DFT results

Within PBE+D3(BJ), Sb4Se3Te3 in Pm is found to have a cell length a of 11.66 Å, a unit cell dimension b of 4.113 Å and a c-axis length of 12.30 Å.
Within RPBE, the C_{N} defect in AlIn3NSb3 in R3m, no. 160 (under +1.2% of biaxial strain in the (0001) plane (on the ordered crystal's own axes), 1 in 4) (remark: doubtful: it includes the strain energy of another functional's geometry) is found to have an energy of substitution of 1.63 eV.